DFT results

r²SCAN+U predicts that W₂O₅ [Cm, monoclinic] has a D_calc of 5.27 g/cc and an energy above the convex hull of competing phases of 159 meV atom⁻¹.

r2SCAN predicts that BaZn2O3 [Immm] (no spin) has a D_calc of 6.59 g/cc and a cohesive energy of the solid of 4.28 eV/atom.

r2SCAN gives Co₃SnSi [Pnma, orthorhombic] a D_calc of 8.02 g/cc, an energy above the convex hull of competing phases of 153 meV atom⁻¹, a cohesive energy of the solid of 4.46 eV/atom and a density of states at the Fermi level of 0.32 per eV per atom.

LDA predicts that PdIn [Pm-3m] has an average volume per atom of 16.6 Å³ per atom.

r2SCAN gives Y₃Sc₅Ni₈ [Pm3̄m, cubic] a calculated band gap Eg of 0.00 eV.

r²SCAN+rVV10 gives PtSe₂ [R3̄m, rhombohedral] an enthalpy of formation of -0.43 eV/atom.

r2SCAN predicts that the (201̄) surface plane of Li₂Mn₂GaTe₅ [P2₁, monoclinic] has a surface energy σ of 0.30 J/m2.

r2SCAN gives In2SiO5 [Immm] a D_calc of 5.85 g/cc, an energy above the convex hull of competing phases of 282 meV atom⁻¹ and a cohesive energy of the solid of 4.98 eV/atom.

r2SCAN gives BaAg2SiS4 [I-42m] an enthalpy of formation of -1.07 eV/atom.

r²SCAN+rVV10 predicts that Ag2InSbO6 [Pnma] has a D_calc of 6.99 g/cc, an energy above the convex hull of competing phases of 85 meV atom⁻¹, a cohesive energy of the solid of 3.95 eV/atom and a density of states at the Fermi level of 0.14 per eV per atom.

r2SCAN gives Ca₂Al₅F₁₉ [P1̄, triclinic] a D_calc of 3.23 g/cc, an energy above the convex hull of competing phases of 26 meV atom⁻¹ and a cohesive energy of the solid of 5.42 eV/atom.

r2SCAN predicts that the (101) surface plane of V₄MnFe₃ [P4̄m2, tetragonal] has a surface energy σ of 2.41 J/m2.

r2SCAN predicts that CrRu₃ [P6₃/mmc, hexagonal] (spin-restricted) has an average volume per atom of 13.0 Å³ per atom.

r²SCAN+rVV10 gives the (101) surface plane of Cu₃AlTe₄ [I4̄2m, tetragonal] a surface energy σ of 0.55 J/m2.

r2SCAN gives LaCoHf2N4 [P-3m1] a D_calc of 9.02 g/cc, an energy above the convex hull of competing phases of 208 meV atom⁻¹, a cohesive energy of the solid of 6.41 eV/atom and a density of states at the Fermi level of 0.19 per eV per atom.

r2SCAN gives the (110) surface of CeSiC2 [I-42d] a surface energy σ of 1.35 J/m2.